{"compound": "Ni4CeB", "space_group": "P6/mmm", "method": "r2SCAN meta-GGA", "density of states within about 0.4 eV of the Fermi level [states/eV per atom]": 1.131}
{"compound": "ordered Hf0.5Ti1.5Cu", "space_group": "P4mm", "system": "neutral Hf_Cu (13-fold site), 24-atom cell, from the pure elements", "method": "HSE06 hybrid DFT", "remark": "doubtful: it includes the strain energy of another functional's geometry", "formation energy [eV]": 2.55}
{"compound": "SrBa2SeO6", "space_group": "Fm-3m", "method": "DFT-LDA", "computed widest gap near the Fermi level [eV]": 2.631, "computed gap between filled and empty levels [eV]": 2.631}
{"compound": "Al2Fe3W2", "space_group": "R3m", "system": "Co_Fe (site 3 of 3), 1 in 12", "method": "r2SCAN meta-GGA", "remark": "doubtful: the moment doesn't fit the electron count, so bands are partly filled on this k-mesh", "net spin moment of the cell [μB]": 0.778, "largest spin moment on one atom [μB]": 1.274}
{"compound": "AlRhMo2", "space_group": "P4/mmm", "method": "r2SCAN meta-GGA", "density of states within about 0.4 eV of the Fermi level [states/eV per atom]": 0.653}
{"compound": "Hg2CdSe3 (0 1 0) surface", "space_group": "Cc", "system": "19.5 Å film", "method": "GGA-PBEsol", "electron affinity [eV]": 5.08}
{"compound": "matlockite-type calcium hydride chloride", "system": "neutral Vac_Ca, 48-atom cell", "method": "vdW-DF2", "net spin moment of the cell [μB]": 2, "largest spin moment on one atom [μB]": 0.106}
{"compound": "CuHf2Ge2 (0 0 1) surface", "space_group": "C2/m", "system": "8.6 Å film", "method": "TASK", "work function [eV]": 3.43}
{"compound": "HfTiSe3Te", "space_group": "Pm", "system": "neutral Se vacancy (site 2 of 3), 24-atom cell, from the pure elements", "method": "PET-OMAD-S (machine-learned potential)", "remark": "doubtful: it includes the strain energy of another functional's geometry", "formation energy [eV]": 2.38}
{"compound": "Al2Ga3InAs6", "space_group": "C2", "method": "HSE06 hybrid DFT", "computed widest gap near the Fermi level [eV]": 1.635, "computed gap between filled and empty levels [eV]": 1.635}
{"compound": "Ga4Al3As4Sb3", "space_group": "P1", "system": "Ge substituting for As (site 3 of 4), 1 in 8", "method": "PBEsol+D3", "computed widest gap near the Fermi level [eV]": 0.417, "computed gap between filled and empty levels [eV]": 0.000}
{"compound": "GaCuZr (0 1 0) surface", "space_group": "Pnma", "system": "6.2 Å film", "method": "GAM", "work function [eV]": 4.16}
{"compound": "GaPtCa (11-20) surface", "space_group": "P-6m2", "system": "6.4 Å film", "method": "MS-PBEl", "work function [eV]": 3.46}
{"compound": "AlW4Se8 (0 0 1) surface", "space_group": "F-43m", "system": "5.1 Å film", "method": "HSE06 hybrid DFT", "computed band gap [eV]": 0.00}
{"compound": "Ti2FeSi2 (1 0 0) surface", "space_group": "P4/mbm", "system": "9.0 Å film", "method": "r2SCAN+rVV10", "remark": "doubtful", "surface energy [J/m²]": 2.65}
{"compound": "Ir3Ru (10-11) surface", "space_group": "P63/mmc", "system": "9.6 Å film", "method": "SG4", "density of states within about 0.2 eV of the Fermi level [states/eV per atom]": 1.190}